Computed values

At the DFT (PBE) level, NaAg3Cl4 in P-43m (remark: without LO-TO splitting) shows a maximum zone-center phonon frequency (no LO-TO splitting) of 190 cm⁻¹.
At the MACE-MPA-0 (machine-learned potential) level, TiMoN2 in P-3m1 (at 10 GPa) (remark: without LO-TO splitting) shows a maximum zone-center phonon frequency (no LO-TO splitting) of 580 cm⁻¹.
At the DFT (PBE) level, GaAlPSb in R3m (remark: without LO-TO splitting) shows a maximum zone-center phonon frequency (no LO-TO splitting) of 367 cm⁻¹.
According to DFT (PBEsol), In2GaAlS6 in No. 187 (remark: without LO-TO splitting) has a maximum zone-center phonon frequency (no LO-TO splitting) of 444 cm⁻¹.